Calculated properties

Q: What does r2SCAN+rVV10 give for amorphous In70Ge24Zr6 oxide (remark: a learned potential made the glass)?
A: The mass density ρ$_{m}$ is 6.215 g/cm³, the Young's modulus of elasticity is 99.072 GPa, the avg. CN of cations is 5.448, the mean bond length ⟨d⟩ is 2.087 Å and the formation energy relative to the pure elements is -1.904 eV/atom.